C12H11Cl3CoN6 (space group P-1), at 2 GPa by PBEsol+SOC → max. atomic spin moment ms 2.390 Bohr magnetons, maximum absolute site-resolved orbital moment m_orb 0.167 Bohr magnetons